First-principles data

| formula | symmetry | theory | remark | theoretical least direct gap [eV] |
|---|---|---|---|---|
| KNaSmNbO5 | P4/nmm | hybrid DFT (HSE06) | 4f levels left out | 4.97 |